First-principles data

GeSnO3 [R3m]
functional: vdW-DF-cx
formation energy: -1.37 eV/atom

BiInF6 [P3]
functional: SevenNet-l3i5 (machine-learned potential)
remark: doubtful: it relaxed to a cell whose proportions differ from the given one's by over 8%
formation energy: -2.51 eV/atom

Pd4Ni [R-3m], spins ferromagnetic
functional: BEEF-vdW
formation energy: 0.01 eV/atom

Ag7Pt [Fm-3m]
functional: rMS-RPBEl
remark: doubtful: it includes the strain energy of another functional's geometry
formation energy: 0.00 eV/atom

InLiCs2Cl6 [Fm-3m]
functional: TPSS
formation energy: -1.70 eV/atom

ordered Al0.5Ga0.5N [P-3m1]
functional: DFT-LDA
remark: doubtful: it includes the strain energy of another functional's geometry
formation energy: -0.96 eV/atom

Fe3NiS6 [R-3]
functional: DFT (PBEsol)
formation energy: -0.46 eV/atom

TlCuSnTe3 [P21/m]
functional: PET-OMAD-S (machine-learned potential)
formation energy: -0.14 eV/atom

Ti2CoNiSi4 [Pm]
functional: DFT (PBEsol)
formation energy: -0.68 eV/atom

CoRuZr4 [I422]
functional: RPA@r2SCAN
formation energy: -0.28 eV/atom

BiAgLaF [P4/nmm]
functional: DFT (PBEsol)
formation energy: -1.67 eV/atom

Bi2AuK2Cs3 [R-3m]
functional: PBEsol+D3
remark: doubtful: it includes the strain energy of another functional's geometry
formation energy: -0.41 eV/atom

VWNb2S8 [Pmm2]
functional: rVV10
formation energy: -1.05 eV/atom

InLi2RbF6 [R-3]
functional: HSE06 hybrid DFT
formation energy: -2.89 eV/atom

Ru6CoNi [Pm-3]
functional: SevenNet-l3i5 (machine-learned potential)
formation energy: 0.17 eV/atom

ordered SnSe0.8Te0.2 [I4/mmm]
functional: DFT (PBEsol)
formation energy: -0.40 eV/atom

NbTaN [P4/nmm]
functional: DFT-LDA
remark: doubtful: it includes the strain energy of another functional's geometry
formation energy: -0.96 eV/atom

CrRu8 [I4/mmm]
functional: r2SCAN meta-GGA
formation energy: 0.16 eV/atom

CoFeO4 [Imm2]
functional: HSE06 hybrid DFT
remark: doubtful
formation energy: -1.00 eV/atom

Zn3AuSr2 [Imm2]
functional: DFT (PBEsol)
formation energy: -0.37 eV/atom

Pb2AuPt [R-3m]
functional: DFT (PBEsol)
formation energy: 0.00 eV/atom

WZnO4 [I4_1/a]
functional: r2SCAN meta-GGA
formation energy: -2.02 eV/atom
lab value: WZnO4 (P2/c): formation enthalpy -293 kcal/mol (298 K)

BAl3N2As2 [Cmm2]
functional: r2SCAN meta-GGA
formation energy: -0.46 eV/atom

O3-CoNaO2 [R-3m]
functional: r2SCAN meta-GGA
formation energy: -1.63 eV/atom